Hf₃Y₂N₆ (C2/m)
functional: r2SCAN
bulk modulus K: 189 GPa

GeSb2 (P-3m1), (10-11) surface
functional: r2SCAN+rVV10
E_surf: 0.59 J/m^2

TiAlBO₅ (Pnnm), treated as non-magnetic
functional: r2SCAN+U
theoretical density: 3.37 g/cm3

BaAuScTe3 (Cmcm)
functional: HSE06
theoretical E_g: 0.96 eV

Ta2W2B (Cmcm), (190) surface
functional: r2SCAN
E_surf: 3.38 J/m^2

PdNi₂O₄ (Cmmm)
functional: r2SCAN+U
theoretical E_g: 1.86 eV

beta-zinc molybdate
functional: r2SCAN with independent particles and HSE06's gap, at 589 nm
birefringence Δn at 589 nm for a photon energy below the direct gap: 0.222
refractive index at 589 nm (for photon energies below the direct gap): 2.42

PtTa₂Ti₂C₃ (P6₃/mmc)
functional: r2SCAN
theoretical density: 11.71 g/cm3
energy relative to competing phases: 66 meV per atom
cohesive energy E_c: 7.57 eV per atom
density of states at the Fermi level: 0.32 per eV per atom